{"compound": "a-InGaZnO4 obtained at a quenching rate of 3 K ps⁻¹", "system": "O atom (neighbours Zn at 1.99 Å (which has 4 O), Zn at 2.04 Å (4 O), Zn at 2.08 Å (5 O), In at 2.20 Å (6 O); 2.51 Å from the defect) at interstitial H (charge -1; as H on metal; nearest metals Zn at 1.6 Å, Zn at 1.9 Å, In at 2.5 Å, Zn at 2.7 Å and In at 2.8 Å)", "method": "DFT-r2SCAN", "remark": "not checked against measurements; a learned potential made the glass; usually not the lowest form at this charge; includes a lasting rearrangement of the glass; without the cell's charged background, about 0.2 eV higher per unit of positive charge; with the core hole its sign may differ", "initial-state oxygen 1s core-electron binding energy minus its mean value in the film without defects [eV]": -0.25, "defect-induced initial-state shift in the O 1s binding energy of the same atom [eV]": -0.28}